Simulation summary

Ca2NiAgN (space group P4/mmm) | r2SCAN meta-GGA | interband ε2 (3 eV): 7.9 | interband ε2 (5 eV): 3.4
BaAuSb (space group I4_1md) | r2SCAN+rVV10 | interband ε2 (3 eV): 10 | interband ε2 (5 eV): 7.8
Sr2Ir2Al3 (space group C2/m) | r2SCAN meta-GGA | interband ε2 (3 eV): 8.4 | interband ε2 (5 eV): 4.9
Pd5SnSe (space group P4/mmm) | r2SCAN meta-GGA | interband ε2 (3 eV): 8.8 | interband ε2 (5 eV): 6.2
Cu6MgS6 (space group R-3m) | r2SCAN meta-GGA | interband ε2 (0.5 eV): 21 | interband ε2 (0.75 eV): 6.2 | interband ε2 (1 eV): 3.4 | interband ε2 (1.25 eV): 2.4 | interband ε2 (1.5 eV): 0.90 | interband ε2 (2 eV): 1.8
ScPd6Zn5 (space group Cmmm) | r2SCAN meta-GGA | interband ε2 (0.5 eV): 53 | interband ε2 (0.75 eV): 35 | interband ε2 (1 eV): 24 | interband ε2 (1.25 eV): 24 | interband ε2 (1.5 eV): 21 | interband ε2 (2 eV): 15
BaCaPd2Ga2 (space group P-3m1) | r2SCAN meta-GGA | interband ε2 (0.5 eV): 57 | interband ε2 (0.75 eV): 26 | interband ε2 (1 eV): 19 | interband ε2 (1.25 eV): 28 | interband ε2 (1.5 eV): 22 | interband ε2 (2 eV): 7.8
Ca2Ag3Al (space group Fmmm) | r2SCAN meta-GGA | interband ε2 (0.5 eV): 49 | interband ε2 (0.75 eV): 43 | interband ε2 (1 eV): 33 | interband ε2 (1.25 eV): 24 | interband ε2 (1.5 eV): 15 | interband ε2 (2 eV): 9.1
HoMn2 (space group Fd-3m) | r2SCAN meta-GGA | interband ε2 (0.5 eV): 41 | interband ε2 (0.75 eV): 39 | interband ε2 (1 eV): 35 | interband ε2 (1.25 eV): 33 | interband ε2 (1.5 eV): 31 | interband ε2 (2 eV): 15
Zr2FeCu (space group Fm-3m) | r2SCAN meta-GGA | interband ε2 (3 eV): 15 | interband ε2 (5 eV): 8.4
MnCo8 (space group I4/mmm) | r2SCAN meta-GGA | interband ε2 (0.5 eV): 67 | interband ε2 (0.75 eV): 40 | interband ε2 (1 eV): 33 | interband ε2 (1.25 eV): 25 | interband ε2 (1.5 eV): 26 | interband ε2 (2 eV): 22
MgPtZn2 (space group Fm-3m) | r2SCAN meta-GGA | interband ε2 (3 eV): 11 | interband ε2 (5 eV): 5.1